reaction Ir(EtCp)(cod)* → Ir(cyclo[CCH2CH2CHCHCH2CH2CH])(EtCp)* + H* on Ir(111) precovered with 7.4 O per nm², 1.61 nm² cell, cod: 1,5-cyclooctadiene by RPBE//rev-vdW-DF2 (remark: any barrier to entering the layer is left out) → energy of the activated complex relative to the reactant in the gas phase 2.07 eV
monoclinic zirconium dioxide in P2$_{1}$/c, no. 14, F atom occupying an O lattice site next to a missing O atom, charge 0, spin 1/2, on the O site with 4 Zr at a mean 2.21 Å and the O site with 3 Zr at a mean 2.09 Å, about C1 symmetry, nucleus: Zr with 5 O at 2.11 to 2.23 Å and 1 F at 2.23 Å, with the most spin by DD-PBE0 on HSE06 geometries (remark: not checked against measurements) → C$_{Q}$(⁹¹Zr) -42.0 MHz
anatase TiO$_{2}$ co-doped with 4 Ga and 4 Ta on Ti sites per 8 formula units, lowest arrangement found, stress-free, space group P2/c by r2SCAN+rVV10 (remark: not checked against measurements) → smallest unit-cell parameter 3.817 angstrom, intermediate unit-cell dimension 3.817 angstrom, largest of the lattice constants a, b and c 9.912 angstrom, volume per f.u. 36.10 Å³, maximum atomic displacement from ideal positions 0.06 angstrom
H⁻ + Rh(O)H⁺ ion-pair channel of gas-phase Rh(O)H$_{2}$ under electron impact by r2SCAN-D4//ωB97X-D3(BJ) (remark: not checked against measurements) → thermochemical threshold at 0 K 10.93 eV
one Pd atom on free-standing monolayer 1H-MoSe2 with one Se vacancy in the upper face, where it lands from below by r2SCAN+rVV10 → Bader effective charge of Pd, positive for electron loss 0.08 e, Hirshfeld magnetic moment of Pd 0.00 μB, net magnetic moment (spin) 0 μB, closest Pd–Se distance 2.41 angstrom, closest Pd–Mo distance 2.86 angstrom
amorphous HfO2 with 6.7 OH per nm², reaction O-H* + Hf(MeCp)2Me(OMe) → O-Hf(MeCp)2(OMe)* + CH4 (Hf(MeCp)2Me(OMe) = methoxo(methyl)bis(methylcyclopentadienyl)hafnium) at a full inhibitor layer of butanethiol (bound by BuSH + OH* → C4H9S* + H2O; 3.3 per nm²), 1.19 nm² cell by HSE06-D3(BJ)//r2SCAN+rVV10 (remark: not checked against measurements; a surface atom is drawn up, over an unknown barrier; an unconfirmed saddle; one patch of a glass that a learned potential made) → transition-state energy relative to the separated reactants 1.63 eV, E$_{TS}$ − E$_{IS}$, with the adsorbed state as initial state (IS) 2.72 eV, inhibitor-induced shift in transition-state energy (inhibited minus uninhibited surface, each at its best site) 2.30 eV
shorted ferroelectric capacitor with P4mm BaTiO$_{3}$(001) meeting the terminal Ru plane of RuAl(001) at both interfaces, 17 cation planes thick, ending in TiO2, CsCl-type RuAl strained to fit the film, abrupt single-domain model by LDA on r2SCAN+rVV10 geometries (remark: not checked against measurements; the electrode is strained by up to 5.9%; carriers spilled into the film in r2SCAN+rVV10, so barriers and fields reflect a pinned band edge, not the interface) → out-of-plane electric field in the film (negative when opposite to the polarization) -1.9 MV/cm
the aqueous cleavage of the Si-Si bond of Si(OH)3-SiH3 (a cluster model of silicon) by H2F3⁻, 3 further explicit waters, etchant at 1 mol/L, associative path by LC-ωPBE-D3(BJ)/SMD//B3LYP-D4 (remark: this method missed its lab check) → free energy of the pre-reaction complex with respect to the isolated reactants at 25 °C 16.5 kJ mol⁻¹, ΔG‡(TS1) vs. separated reactants (Si–F formation, 25 °C) 54.8 kJ mol⁻¹, ΔG(separated reactants → intermediate adduct) at 25 °C 40.9 kJ mol⁻¹, free energy of the second transition state (Si–Si bond breaking, 4 hydrogen transfers) with respect to the isolated reactants at 25 °C 76.4 kJ mol⁻¹, Gibbs free energy of the product complex relative to the separated reactants at 25 °C -107.9 kJ mol⁻¹
Si(100)-(2×1) surface with every surface dimer terminated by one H per atom, etch step (*Si)2(*SiH)SiH + H2(g) → (*Si)2SiH2 + *SiH2 (H2 breaking the Si-Si dimer bond), 1.18 nm² cell by HSE06-D3(BJ)//r2SCAN+rVV10 (remark: r2SCAN+rVV10 missed its lab check on barriers) → forward activation barrier starting from the adsorbed reactant 2.48 eV, transition-state energy relative to the separated reactants 2.42 eV, reverse reaction barrier 2.65 eV, effective barrier, defined as the largest rise from any state to a later state 2.48 eV
gaseous RuS3⁻, doublet, anion of: ruthenium trisulfide by ωB97X-D3(BJ) → harmonic wave number ν̃ of vibration 1 of 6 in order of increasing energy 70 cm⁻¹, harmonic wave number ν̃ of vibration 2 of 6 in order of increasing energy 141 cm⁻¹, harmonic wave number ν̃ of vibration 3 of 6 in order of increasing energy 170 cm⁻¹, harmonic wave number ν̃ of vibration 4 of 6 in order of increasing energy 508 cm⁻¹, harmonic wave number ν̃ of vibration 5 of 6 in order of increasing energy 511 cm⁻¹, harmonic wave number ν̃ of vibration 6 of 6 in order of increasing energy 563 cm⁻¹
*BH$_{2}$N(C(CH$_{3}$)(NCH(CH$_{3}$)$_{2}$))(CH(CH$_{3}$)$_{2}$) → *iPr-amd + *BH$_{2}$ step on cobalt (0001), iPr-amd: N,N'-diisopropylacetamidinate by harmonic transition-state theory on optB88-vdW//rev-vdW-DF2 (remark: the same calculation in rev-vdW-DF2 missed its lab check on barriers) → decadic logarithm of the forward rate coefficient in s⁻¹ at 200 °C 3.6, decadic logarithm of the forward rate coefficient in s⁻¹ at 300 °C 5.4, decadic logarithm of the forward rate coefficient in s⁻¹ at 400 °C 6.6, lg(k$_{rev}$/s⁻¹) at 300 °C, site-normalised, unit coverages 10.0, log10 γ at 300 °C, γ = reaction probability per gas-surface collision 0.0
amorphous multicomponent oxide with In, Ga and Zn cations in a mole ratio of 1:1:2, O atom (bonded to 2 In and 2 Zn at 1.93 to 2.21 Å), defect-free, quenched sample 6 by LAK on r2SCAN geometries (remark: such values missed their lab check; a learned potential made the glass) → ¹⁷O quadrupolar coupling constant C_Q -2.16 MHz
amorphous multicomponent oxide with In, Ga and Zn cations in a mole ratio of 3:1:2, O atom (bonded to 3 In and 1 Zn; 3.82 Å from the defect) at an O vacancy holding one H (charge +1; as H on metal; the missing O was bonded to 3 In and 1 Zn; nearest metals Zn at 1.8 Å, In at 2.1 Å, In at 2.5 Å, In at 2.6 Å and Zn at 3.6 Å) by r2SCAN (remark: not checked against measurements; a learned potential made the glass; without the cell's charged background, about 0.2 eV higher per unit of positive charge; with the core hole its sign may differ) → O 1s binding energy shift in the initial-state approximation, relative to the O mean in the pristine film 0.31 eV, initial-state O 1s core-level shift (CLS) from the same atom's binding energy in the pristine structure 0.03 eV
gas-phase reaction AlH2(OSiMe3) → AlH2 + OSiMe3 by PBE0-D3(BJ) (remark: not checked against measurements) → bond dissociation enthalpy, ΔH_298 535.5 kJ mol⁻¹, molar reaction entropy Δ_rS_m at 298 K and 1 bar 146 J/(mol K)
CoSi$_{2}$(111) without adsorbates, its outer trilayer consisting of one Co plane between two Si planes, surface Si atom (bonded to 3 Co and 2 Si, and to O of the adsorbate; level with the adsorbate-free surface's top heavy atom) beside reacted CF3COOH (split into OH (on Co and Si) and C2F3O (on Co and Si)), coverage 0.91 per nm² by PBEsol ΔSCF on r2SCAN+rVV10 geometries (remark: its lab check passed, but had no case like this; other products may be lower) → E$_{B}$(Si 2p3/2) (E$_{F}$ = 0, calibrated to one experimental line) 99.93 eV, Si 2p3/2 binding energy shift relative to the substrate peak 0.36 eV
amorphous In-Ga mixed oxide with a molar In-to-Ga ratio of 2:1, O atom (neighbours Ga at 1.88 Å (which has 5 O), Ga at 2.04 Å (5 O), In at 2.15 Å (6 O); 2.49 Å from the defect) at an O vacancy (charge 0; the missing O was bonded to 1 In and 2 Ga; nearest metals Ga at 2.0 Å, In at 2.1 Å, Ga at 2.3 Å, In at 2.4 Å and In at 3.2 Å) by LAK on r2SCAN geometries (remark: such values missed their lab check; a learned potential made the glass) → ¹⁷O quadrupolar coupling constant C_Q 2.22 MHz, asymmetry η$_{Q}$ of the quadrupole coupling tensor 0.17
an O vacancy near the interface of Al2O3 on Al0.25Ga0.75N(0001), 3.6 Å into the amorphous Al2O3 from interface 1, the Ga face, (0001), of Al0.25Ga0.75N against Al2O3, at a site bonded to 3 Al by HSE06 (remark: one site in one model) → total spin magnetic moment (q = +1) 1 μB, shortest distance between Al atoms on opposite sides of the vacancy, charge state +1 3.41 angstrom, maximum Hirshfeld spin moment on a single atom (Al), charge state +1 0.39 μB
aqueous half-reaction [CuO(H2O)4]⁺ + e⁻ ⇌ [Cu(OH)2(H2O)3] by r2SCAN-D4/SMD//B3LYP-D4 with no outer waters and a literature proton hydration energy (remark: the same calculation in ωB97M-V/SMD missed its lab check; the method's mean absolute error on like measurements is 0.26 V) → standard reduction potential vs. SHE 1.70 V
gas-phase reaction [Y(NHMe)3]2 → 2 Y(NHMe)3 by a collision-limit estimate on r2SCAN-D4//PBE0-D3(BJ) (remark: not checked against measurements) → upper-bound log10 k(p→∞) at 200 °C, with k in s⁻¹ -7.5, upper-bound log10 k(p→∞) at 300 °C, with k in s⁻¹ -2.8, upper-bound log10 k(p→∞) at 400 °C, with k in s⁻¹ 0.5
gaseous SeO2Br2, name: dibromodioxoselenium by PBE0-D3(BJ)//ωB97X-D3(BJ) (remark: not checked against measurements) → vertical ionisation energy (VIE) 11.29 eV, vertical first electron affinity 2.54 eV, electron affinity E(optimized neutral) − E(optimized anion) 3.82 eV, anion VDE 4.64 eV
free-standing α-Al$_{2}$O$_{3}$(10$\bar{1}$0) thin film (corundum, R$\bar{3}$c, 8 cation layers), indexed on a 4.8 × 4.8 × 13.0 Å cell, 2×1 cell, bare, doped with 2 Mg for Al and 1 O vacancy per 123 Å² cell, dopants in the outermost cation layer by r2SCAN on r2SCAN+rVV10 geometries (remark: not checked against measurements) → solution energy (taking up rock-salt MgO and giving off corundum) 0.044 eV per Mg, E$_{vac}$ offset change vs. undoped film (dopant-side face − far face) -0.79 eV
beta-silicon nitride, Au atom occupying a Si lattice site, charge 0, spin 1/2, about C1 symmetry, nucleus: N with 3 Si at 1.78 to 1.81 Å, 3.15 Å from the atom with the most spin by r2SCAN on HSE06 geometries (remark: the ground state is unsure; in a test radical the isotropic part was over 25% off the all-electron value) → ¹⁴N isotropic hyperfine coupling constant 4.83 MHz, ¹⁴N anisotropic hyperfine constant b (A∥ = a + 2b) 1.35 MHz
rock-salt TiN in Fm-3m, r2SCAN structure by LAK + Boltzmann transport with a constant mean free path (remark: the same calculation in r2SCAN missed its lab check) → n$_{H}$(295 K) from the magnitude of the mean Hall coefficient 7.15 ×10²² cm⁻³, μ$_{H}$/λ at 295 K (mean free path λ in nm) 1.45 cm²/(V s)
Sn(NMe2)4 adsorbed on bare α-quartz SiO2(0001), closed by siloxane bridges, coverage 0.70 per nm², intact by RPBE-D3//r2SCAN+rVV10 (remark: not checked against measurements) → adsorption energy (negative if bound) -0.69 eV